1. VZrCrRu [P4mm, #99]: PBEsol near-Fermi-level density of states (DOS, window half-width ≈ 0.2 eV) 0.773 states/eV per atom, Fermi velocity averaged over the Fermi surface 3.511 10⁵ m/s, spin polarization near the Fermi level -7.55 %, isotropic shear modulus μ (Hill approximation) 61.56 GPa, modulus of elasticity (Hill average) 167.8 GPa, c<sub>11</sub> 347.4 GPa
2. AgCu<sub>2</sub>I<sub>4</sub> [I-4, #82]: GFN1-xTB (tight binding) c<sub>33</sub> 27.71 GPa, c<sub>44</sub> 11.27 GPa, isotropic Poisson ratio (VRH) 0.280, longitudinal sound velocity v<sub>l</sub> (polycrystalline) 2.296 km/s, shear sound speed (polycrystalline) 1.270 km/s, Debye characteristic temperature from elastic data 131.6 K
3. ordered Si<sub>2.5</sub>Ge<sub>0.5</sub>C<sub>2</sub> [Cm, #8]: WC near-Fermi-level density of states (DOS, window half-width ≈ 0.2 eV) 0.096 states/eV per atom
4. ordered Mg<sub>0.5</sub>Cd<sub>0.5</sub>S<sub>0.75</sub>Se<sub>0.25</sub> [R3m, #160]: TPSSh calculated energy band gap 2.13 eV
5. Zr<sub>6</sub>AgIn [Pm-3, #200]: PET-MAD-S 1.6 (machine-learned potential) atomic volume 21.9 Å³ per atom
6. Na<sub>2</sub>AgInSe<sub>2</sub> [P-6m2, #187]: PBEsol atomic volume 22.7 Å³ per atom
7. YGaOSe<sub>2</sub> [P4/nmm, #129], on the lattice of YInOSe2: HISS+SOC calculated direct gap E<sub>g</sub>,dir 1.860 eV
8. NbW<sub>3</sub>Mo<sub>2</sub>C<sub>3</sub> [P3m1, #156]: HSE06 near-Fermi-level density of states (DOS, window half-width ≈ 0.2 eV) 0.404 states/eV per atom